Simulation summary

formula & symmetry & system & functional & result \\
\hline
rhombohedral Mo$_{5}$Ta$_{2}$ & R$\bar{3}$m, rhombohedral & neutral Mo vacancy (V$_{\mathrm{Mo}}$) (next to 10 Mo and 4 Ta), 28-atom cell & r²SCAN & N(E) within ~0.4 eV of E$_{F}$ 0.578 states/eV per atom \\
tetragonal Sn$_{3}$Pd$_{12}$Mo & P4/mmm, tetragonal & Pb substituting for Sn (Pb$_{\mathrm{Sn}}$) (site 1 of 2), 1 in 6 & GGA-PBEsol & N(E) within ~0.4 eV of E$_{F}$ 0.519 states/eV per atom; spin polarization near E$_{F}$ 12.45 %; net spin magnetic moment per cell 1.673 Bohr magnetons; maximum spin magnetic moment on a single atom 0.648 Bohr magnetons \\
cubic InNi$_{4}$Zr & F$\bar{4}$3m, cubic & Pd substituting for Ni (Pd$_{\mathrm{Ni}}$), 1 in 16 & HSE & N(E) within ~0.4 eV of E$_{F}$ 0.584 states/eV per atom \\
tetragonal Pd$_{5}$Zr$_{3}$ & P4/mmm, tetragonal & - & HISS & N(E) within ~0.4 eV of E$_{F}$ 0.405 states/eV per atom \\
triclinic InPd$_{3}$As & P1, triclinic & Ag substituting for In (Ag$_{\mathrm{In}}$) (site 1 of 2), 1 in 6 & GGA-PBEsol & N(E) within ~0.4 eV of E$_{F}$ 0.409 states/eV per atom \\
tetragonal GaPt$_{12}$Y$_{3}$ & P4/mmm, tetragonal & neutral H in an interstitial position (H$_{\mathrm{i}}$), 32-atom cell & optPBE-vdW & N(E) within ~0.4 eV of E$_{F}$ 0.570 states/eV per atom \\
hexagonal AlAu & P$\bar{6}$m2, hexagonal & In substituting for Al (In$_{\mathrm{Al}}$), 8.33% In & r2SCAN+D4 & N(E) within ~0.4 eV of E$_{F}$ 0.256 states/eV per atom \\
hexagonal AlWNb$_{2}$C$_{2}$ & P6$_{3}$mc, hexagonal & neutral C vacancy (V$_{\mathrm{C}}$) (next to 3 Nb and 3 W), 48-atom cell & optB88-vdW & N(E) within ~0.4 eV of E$_{F}$ 0.387 states/eV per atom \\